Computed values

NiMnYGe2 (F222); DFT-LDA (remark: doubtful: it includes the strain energy of another functional's geometry); mixing energy relative to YMn2Ge2 and YNi2Ge2 in the I4/mmm structure: 57.38 meV per atom